crystal & case & method & remark & highest temperature of the ALD window (scanned from 50 to 400 °C) [°C] \\
\hline
thermal NiCp2/O$_2$ ALD of Ni on Ni(111) & doses: 10 Pa for 2 s then 100 Pa for 10 s, with 5 s purges & a mean-field microkinetic model on optB88-vdW//rev-vdW-DF2 (worse than guessing on published processes) & this model missed its lab check; the growth of metal is probably false, as such processes give oxides; the model has no sink for the precursor's carbon, so any that stays limits growth; no sign that the precursor is stable; saturation is unsure, as dense layers rebuild the surface & 400 \\
AB-type Ir-on-Ir(100) thermal ALD (A = Ir(acac)3, B = O$_2$) & doses: 10 Pa for 2 s then 100 Pa for 10 s, with 5 s purges, acac: acetylacetonate & a mean-field microkinetic model on r²SCAN+rVV10//rev-vdW-DF2 (worse than guessing on published processes) & this model missed its lab check; the model has no sink for the precursor's carbon, so any that stays limits growth; no sign that the precursor is stable; saturation is unsure, as dense layers rebuild the surface & 400 \\
thermally driven ALD of platinum on platinum (111) with Pt(C5H7O2)2, NH$_3$ and H$_2$ dosed in that order & doses: 10 Pa for 2 s then 100 Pa for 10 s then 100 Pa for 10 s, with 5 s purges, acac: acetylacetonate & a mean-field microkinetic model on rev-vdW-DF2 (worse than guessing on published processes) & this model missed its lab check; the model has no sink for the precursor's carbon, so any that stays limits growth; no sign that the precursor is stable; the precursor may go on decomposing, so the real window may end far lower; the film may be impure; the window has gaps & 400 \\
thermal ALD of Cu on Cu(111) from [Cu(Me-amd)]2, then CH3CH2I, then H2 & doses: 10 Pa for 2 s then 100 Pa for 10 s then 100 Pa for 10 s, with 5 s purges, Me-amd: N,N'-dimethylacetamidinate & a mean-field microkinetic model on r²SCAN+rVV10//rev-vdW-DF2 (worse than guessing on published processes) & this model missed its lab check; the precursor already loosens a ligand as it lands; the model has no sink for the precursor's carbon, so any that stays limits growth; no sign that the precursor is stable & 75 \\
thermal ALD of Rh on Rh(211) from Rh(MeCp)(chd), then N2H4 & doses: 10 Pa for 2 s then 100 Pa for 10 s, with 5 s purges, chd: 1,3-cyclohexadiene & a mean-field microkinetic model on r²SCAN+rVV10//rev-vdW-DF2 (worse than guessing on published processes) & this model missed its lab check; every site acts as a step edge in the model; the precursor already loosens a ligand as it lands; the model has no sink for the precursor's carbon, so any that stays limits growth; no sign that the precursor is stable; the slab's lower magnetic state isn't used & 400 \\
thermal Ru ALD (Ru(dmpd)2 + O$_3$) on Ru(10-11) & doses: 10 Pa for 2 s then 100 Pa for 10 s, with 5 s purges, dmpd: 2,4-dimethylpentadienyl & a mean-field microkinetic model on rev-vdW-DF2 (worse than guessing on published processes) & this model missed its lab check; the model has no sink for the precursor's carbon, so any that stays limits growth; no sign that the precursor is stable; saturation is unsure, as dense layers rebuild the surface; rests on which adsorbates are assumed to crowd each other; the precursor may go on decomposing, so the real window may end far lower; the film may be impure & 400 \\
thermal ALD of CuAl on Al/Cu-terminated η2-CuAl(001) (axes b < c < a) from Cu(dmap)2, then Al(CH3)3, then H2 & doses: 10 Pa for 2 s then 100 Pa for 10 s then 100 Pa for 10 s, with 5 s purges, dmap: 1-dimethylamino-2-propoxide & a mean-field microkinetic model on r²SCAN+rVV10//rev-vdW-DF2 (worse than guessing on published processes) & this model missed its lab check; the window may not be saturated; growth from the precursor alone may be false; the precursor already loosens a ligand as it lands; the model has no sink for the precursor's carbon, so any that stays limits growth; no sign that the precursor is stable; saturation is unsure, as dense layers rebuild the surface & 100 \\